Computed values

With r²SCAN, we obtain for Ba2La2Cu2HgSiO10 (Fmm2) a maximum altermagnetic splitting ΔE_max of 0.24 eV, a mean altermagnetic band splitting of 0.074 eV and an altermagnetic (AM) stabilisation energy ΔE = min(E_non-AM) − min(EAM) of 15.2 meV per magnetic atom. With r²SCAN, we obtain for tetragonal CuYSb2 (P4/nmm) (no spin) a ΔEf of -0.7 eV per atom. Calculations on tetragonal lithium manganese silicate (Li2MnSiO4) (I-4) with r²SCAN+U yield a net spin moment of 0.0 Bohr magnetons per atom. Calculations on LiCo2CrO4 (P1) with r²SCAN+U yield a V/N of 9 Å^3/atom. With r²SCANh, we obtain for BaBiO2I (Cmcm) a net spin moment of 0.0 Bohr magnetons per atom. In experiments on CoF3 (phase not stated), the density is 3.88 g/cm³ (hexagonal crystals). With r²SCAN+U, we obtain for CoF3 (R-3c) (no spin) a density of 4.83 g/cm^3. With GGA-PBE, we obtain for delafossite CuInO2 (R-3m) a net spin moment of 0.0 Bohr magnetons per atom. Calculations on monoclinic Y3Sr2K3Se8 (Pm) with r²SCAN+rVV10 (remark: the crystal is unstable) yield an energy cost of selenium loss to the elemental solid of 4.02 eV per Se atom.